| Compound | Symmetry | Functional | Electron effective mass [electron masses] |
|---|---|---|---|
| rhombohedral COTe | R3m | HSE06+D3 | 1.14 |
| monoclinic tristrontium tungstate | C2/m | DFT (PBEsol) | 0.93 |